First-principles data

Calculations on carbon on the nitrogen site next to an interstitial oxygen atom in β-Si₃N₄ (P6₃/m) (charge +2, C1 symmetry, local vibrational mode: the 2nd highest of 2, in a phonon gap) with HSE06 at r2SCAN's lattice (remark: its lab check passed, but had no case like this; may lie within the host's longitudinal optical band) yield a harmonic wavenumber of 778 cm-1.

Calculations on the band of the Ge-H stretch of GeH bonded to three Si (one mode per cell) at the reacting site after the step SiH4(g) → SiH3* + H* (at neighbouring atoms of two dimers in one row (bare Ge and bare Ge)) on Si(001)-2×1 surface without adsorbates (2.4 nm² cell) with PBEsol (remark: the product may have lower forms) yield a harmonic wavenumber of 1990 cm-1.

Calculations on the band of the Si-O stretch of O bonded to two Si (mixed with the O-Si stretch of SiH3 bonded to O; one mode per cell) at the reacting site before the step O-SiH3* + H2O → O-SiH2(OH)* + H2 (earlier: SiH3(NiPr2) binds at O-H and loses NiPr2 as HNiPr2) on α-cristobalite SiO2(101) with 4.9 single silanols per nm² (1.6 nm² cell) with rev-vdW-DF2 (remark: such values missed their lab check in r2SCAN+rVV10) yield a harmonic wavenumber of 1121 cm-1.

With HSE06 at r2SCAN's lattice, we obtain for Ti on Hf's site next to interstitial O in monoclinic HfO2 (P21/c) (charge 0, at a 3-fold site of O, C1 symmetry, local vibrational mode: the only one, mainly a stretch of O-O) (remark: its lab check passed, but had no case like this) a harmonic wavenumber of 996 cm-1.

Calculations on the band of the Al-F stretch of F bonded to Al (the higher in wavenumber of 2 such; one mode per cell) on amorphous Al₂O₃ with 7.2 F atoms/nm² (1.1 nm² cell) with r2SCAN+rVV10 (remark: such values missed their lab check in r2SCAN+rVV10; one small patch, and a learned potential made the glass) yield a harmonic wavenumber of 905 cm-1.

Calculations on a carbon self-interstitial next to an interstitial hydrogen atom in 4H-SiC (P6₃mc) (4H polytype, charge 0, Cs symmetry, local vibrational mode: the 7th highest of 7, in a phonon gap) with r2SCAN (remark: its lab check passed, but had no case like this) yield a harmonic wavenumber of 679 cm-1, a harmonic wavenumber (D in place of the defect's H) of 670 cm-1 and a harmonic wavenumber (¹³C in place of ¹²C at the defect's C) of 670 cm-1.